When a surface Co atom (bonded to 9 Co, and to C and N of the adsorbate; 0.1 Å below the adsorbate-free surface's top heavy atom) beside intact adsorbed benzotriazole on pristine cobalt (0001) substrate (surface concentration Γ = 1.19 nm⁻²) is calculated with r2SCAN ΔSCF on r2SCAN+rVV10 geometries (remark: its lab check passed, but had no case like this; its calibration, in a metal, may not carry over; about the mean of a spin-split line), the Co 2p3/2 core-level binding energy relative to EF (calibrated against one experimental peak) is 778.22 eV.